Computed values

reaction MoCp(CO)2(NO)* → Mo(cyclo[CCHCHCHCH])(CO)2(NO)* + H* on Mo(110) precovered with 11.4 H per nm², 1.75 nm² surface supercell
functional: harmonic transition-state theory on rev-vdW-DF2
remark: this method missed its lab check on clean surfaces' barriers; an adsorbed state may be short-lived; the barrier may be too high, as the path starts above the reactants' lowest state; may be too fast, as any rise to the separated fragments isn't counted
log10 of the forward rate constant in s⁻¹ (200 °C): -4.9
log10 of the forward rate constant in s⁻¹ (300 °C): -1.7
log10 of the forward rate constant in s⁻¹ (400 °C): 0.6

gaseous VO(OMe)2⁻, triplet, anion of: dimethoxooxovanadium
functional: B2GP-PLYP-D3(BJ)//ωB97X-D3(BJ)
remark: the singlet is spin-contaminated, so the true gap may differ much
electronic energy of the singlet relative to the triplet: 0.26 eV